Computed values

formula & space group & case & method & remark & result \\
\hline
TiAlN2 & I41/amd & bound F–vacancy pair, with the vacancy on the N site,, F next to 3 Al and 3 Ti, including the vacancy's formation, F taken from HF with release of H2, removed N referred to the pure element & PBEsol on rescaled r2SCAN geometries & not checked against measurements & solution energy (without zero-point energy) 2.99 eV; solution energy (with zero-point energy from r2SCAN) 2.93 eV \\
SiC & P63mc & interstitial Si at the Si core of the Frank partial of vacancy type, 4H polytype, b = 1/4[0001], ξ along ⟨11-20⟩, faulted (0001) plane, lowest-energy core among those searched, 12.3 Å line length per defect & r²SCAN & this method missed its lab check in Si; the core shifts or is rebuilt, so it depends on the defects' spacing & binding energy to the dislocation (positive if they attract, Fermi level 0.57 eV above the valence band) 5.45 eV; binding energy to the dislocation (positive if they attract, Fermi level 1.74 eV above the valence band) 7.20 eV \\
gas-phase reaction [AlCl2(NMe2)]2 → 2 AlCl2(NMe2) & - & - & a collision-limit estimate on PBE0-D3(BJ) & not checked against measurements & log10 of an upper bound on the high-pressure rate constant in s⁻¹ (200 °C) -9.9; log10 of an upper bound on the high-pressure rate constant in s⁻¹ (300 °C) -4.6; log10 of an upper bound on the high-pressure rate constant in s⁻¹ (400 °C) -1.0 \\
amorphous InGaZnO_x (In/Ga/Zn molar ratio 2/2/1) & - & O atom (bonded to 2 In, 1 Ga and 1 Zn; to 1 In, 1 Ga and 1 Zn without the defect; 2.41 Å from the defect) at interstitial H (charge -1; as a hydroxyl; nearest metals Zn at 2.2 Å, In at 2.5 Å, In at 2.6 Å, Ga at 2.7 Å and Zn at 2.7 Å) & LAK on r2SCAN geometries & such values missed their lab check; a learned potential made the glass; metals trap two of the electrons, and in HSE06 such forms are almost never as stable as charge +1; includes a lasting rearrangement of the glass & quadrupole coupling C_Q of ¹⁷O 2.66 MHz \\
MFM capacitor of tetragonal (P4mm) PbTiO3 (001) with its Ir-terminated IrAl(001) top and bottom electrodes shorted & - & 17-cation-layer film, TiO2 termination, CsCl-structured IrAl strained to the film lattice, abrupt monodomain model & r2SCAN+rVV10 & not checked against measurements & lower principal strain of the electrode to fit the film (positive if tensile) -8.3 %; higher principal strain of the electrode to fit the film (positive if tensile) -8.3 % \\
reaction 2 Al3Ti(s) + Al(CH3)2Cl(g) → 1/3 AlCl3(s) + 2 TiC(s) + 20/3 Al(s) + 3 H2(g) & - & - & rev-vdW-DF2 & this method missed its lab check, putting depositions too far uphill & electronic reaction energy -0.10 eV; reaction free energy with each gas at 1 bar (200 °C) -1.39 eV; reaction free energy with each gas at 1 bar (300 °C) -1.55 eV; reaction free energy with each gas at 1 bar (400 °C) -1.71 eV \\
OH⁻-induced Ge–Ge cleavage of Ge(GeH3)2(OH)-GeH3 in water (cluster model for Ge) & - & plus 3 explicit H2O, etchant conc. 1 M, proceeding associatively & ωB97M-V/C-PCM//B3LYP-D4 & this method missed its lab check & Gibbs energy of the product complex relative to the separated reactants (25 °C) 18.7 kJ/mol \\
Ti-substituted HfO2 with the tetragonal P42/nmc structure and an Ti cation fraction of 6.25% & - & epitaxially strained to the (111) plane of the polar phase at 0% biaxial strain, in its own lowest-energy orientation, single Hf30Ti2O64 SQS & PBEsol & not checked against measurements; the tetragonal cell is distorted, and is tetragonal only on average & mean optical permittivity 5.22 \\